Simulation summary

We ran HSE06 hybrid DFT on rhombohedral MgSiCl6 [R-3] and found that its enthalpy of formation is -1.28 eV/atom. When B1 cadmium monoxide (biaxially strained by +2% in the (001) plane, cell otherwise fixed) is calculated with rev-vdW-DF2, the density of states within about 0.2 eV of the Fermi energy is 0.254 states/eV per atom, the average band velocity magnitude at EF is 2.128 10⁵ m/s, the E(ε) − E(0) is 8.889 meV per atom and the average in-plane stress (tensile positive) is 5.285 GPa.